{"compound": "Cl⁻ production by DEA to gas-phase SeO₂Cl with SeO₂ as the neutral fragment", "method": "B2GP-PLYP-D3(BJ)//ωB97X-D3(BJ)", "remark": "not checked against measurements", "thermochemical threshold energy at 0 K [eV]": -3.08}
{"compound": "amorphous multicomponent oxide with In, Ga and Zn cations in a mole ratio of 5:1:3", "system": "In atom (bonded to 5 O; to 6 O without the defect; 2.56 Å from the defect) at an O vacancy (charge +2; the missing O was bonded to 3 In; nearest metals In at 2.3 Å, In at 2.6 Å, In at 2.6 Å, Zn at 2.9 Å and In at 2.9 Å)", "method": "LAK on r2SCAN geometries", "remark": "such values missed their lab check, which had only other elements; a learned potential made the glass", "quadrupole coupling C_Q of ¹¹⁵In [MHz]": 222}